{"compound": "CaAg2Te2", "space_group": "#164", "method": "r²SCAN+rVV10", "c_v at 298 K [J/g·K]": 0.239}
{"compound": "ordered CuIn0.5Ga0.5Se2", "space_group": "#82", "method": "DFT (r2SCAN)", "c_v at 298 K [J/g·K]": 0.303}
{"compound": "CaBiO(PO4)", "space_group": "#2", "method": "DFT (r2SCAN)", "c_v at 298 K [J/g·K]": 0.398}
{"compound": "FeTi2O5", "space_group": "C2/c", "method": "r²SCAN+U", "c_v at 298 K [J/g·K]": 0.653}
{"compound": "SrRuF6", "space_group": "#5", "method": "DFT (r2SCAN)", "c_v at 298 K [J/g·K]": 0.554}
{"compound": "La3LuBeS7", "space_group": "#173", "method": "DFT (r2SCAN)", "c_v at 298 K [J/g·K]": 0.329}
{"compound": "CsBF4", "space_group": "#62", "method": "DFT (r2SCAN)", "c_v at 298 K [J/g·K]": 0.497}
{"compound": "MgGe2O5", "space_group": "#2", "method": "DFT (r2SCAN)", "c_v at 298 K [J/g·K]": 0.561}